Computed values

Mn₃AuN (space group P4̄m2); DFT (PBEsol); largest single-site spin moment (m_max): 2.936 μB
yttrium monophosphide (space group Cmcm); DFT-LDA; DOS within ~0.2 eV of E_F: 0.125 states/eV per atom
Cr₃GaHfSe₈ (space group R3m), 120-degree spin ordering; DFT (PBEsol); theoretical E_g (direct): 0.377 eV
TaRe2S3Se3 (space group Cm); N12 (remark: doubtful: it includes the strain energy of another functional's geometry); ΔH_f: -0.58 eV atom⁻¹
antiperovskite Ba₃SnO, +3% biaxial strain in (001), no Poisson relaxation; HSE06 hybrid DFT; theoretical band-gap energy: 0.00 eV
Fr₂HfH₆ (space group P3̄m1); PET-MAD-S 1.6 (machine-learned potential); incompressibility: 11 GPa
Cr3FeCo4 (space group P2/m); PET-OMat-S (machine-learned potential); volume: 10.6 Å3/atom
Ga₄Al₃P₂As₅ (space group Imm2), at a pressure of 2 GPa; HSE06 hybrid DFT; volume: 21.6 Å3/atom
CoNi₆Ga (space group P4/mmm); MACE-MPA-0 (machine-learned potential) (remark: without LO-TO splitting); highest optical phonon frequency at Γ: 260 cm^-1
RbNaRhF6 (space group P312); DFT (PBEsol); net magnetic moment μ: 0.11 μB per atom
Ca₃Ag₂Ga (space group P4/mmm), +2% biaxial strain in (100), no Poisson relaxation; HSE06 hybrid DFT; DOS within ~0.2 eV of E_F: 0.565 states/eV per atom; ΔE vs. the undeformed cell: 5.323 meV atom⁻¹; mean in-plane normal stress in the tension-positive convention: 1.603 GPa
Sc₃SbIn₂F₁₄ (space group Imm2), at a pressure of 5 GPa; r2SCAN meta-GGA; conduction-band effective mass: 3.42 mₑ
CdRuGa (space group Cmcm); r2SCAN meta-GGA; DOS within ~0.2 eV of E_F: 0.351 states/eV per atom
C₆H₆Al₂F₂O₄ (space group P1̄); SevenNet-0+D3(BJ) (machine-learned potential); incompressibility: 28 GPa
TiTaRe₄ (space group F4̄3m); SevenNet-0 (machine-learned potential); polycrystalline shear modulus in the Voigt-Reuss-Hill approximation: 44.44 GPa; VRH Young's modulus: 127.0 GPa; elastic modulus C11: 346.4 GPa; elastic modulus C12: 272.8 GPa; elastic modulus C44: 50.41 GPa; ν_VRH: 0.429
MgSiAsP (space group Cc), P1 chemical order, 67% hetero-pairs; SevenNet-0 (machine-learned potential); ΔE vs. I212121 order: -0.670 meV atom⁻¹